DFT results

r2SCAN + spin-orbit coupling predicts that electrons as charge carriers in monoclinic ordered In0.5Ga1.5O3 (Cm, monoclinic) has a Seebeck coefficient at room temperature and a carrier concentration of 1e+18 cm⁻³ of -317 μV K⁻¹, a Seebeck coefficient at room temperature and a carrier concentration of 1e+19 cm⁻³ of -139 μV K⁻¹ and a Seebeck coefficient at room temperature and a carrier concentration of 1e+20 cm⁻³ of -37 μV K⁻¹.
r2SCAN + spin-orbit coupling gives electrons in Cd5Te4Se (P3m1) (remark: The undoped crystal's own electrons and holes change the coefficient by 10 μV/K or more up to 10¹⁸ per cm³ at 900 K, and the second set's often at heavier doping and lower temperature too. Those values hang on the gap, and on giving electrons and holes the same relaxation time. r2SCAN usually makes a gap too narrow. HSE06 gives these bands a gap of 0.89 eV) a Seebeck coefficient at room temperature and a carrier concentration of 1e+18 cm⁻³ of -224 μV K⁻¹, a Seebeck coefficient at room temperature and a carrier concentration of 1e+19 cm⁻³ of -77 μV K⁻¹ and a Seebeck coefficient at room temperature and a carrier concentration of 1e+20 cm⁻³ of -18 μV K⁻¹.
r2SCAN + spin-orbit coupling predicts that p-type carriers in orthorhombic BaCeO3 (Imma, orthorhombic) has a Seebeck coefficient at room temperature and a carrier concentration of 1e+18 cm⁻³ of 540 μV K⁻¹, a Seebeck coefficient at room temperature and a carrier concentration of 1e+19 cm⁻³ of 346 μV K⁻¹, a Seebeck coefficient at room temperature and a carrier concentration of 1e+20 cm⁻³ of 178 μV K⁻¹ and a Seebeck coefficient at room temperature and a carrier concentration of 1e+21 cm⁻³ of 91 μV K⁻¹.
HSE06 + spin-orbit coupling predicts that holes in NaBS2 (R-3c) has a Seebeck coefficient at room temperature and a carrier concentration of 1e+18 cm⁻³ of 517 μV K⁻¹, a Seebeck coefficient at room temperature and a carrier concentration of 1e+19 cm⁻³ of 323 μV K⁻¹, a Seebeck coefficient at room temperature and a carrier concentration of 1e+20 cm⁻³ of 158 μV K⁻¹ and a Seebeck coefficient at room temperature and a carrier concentration of 1e+21 cm⁻³ of 52 μV K⁻¹.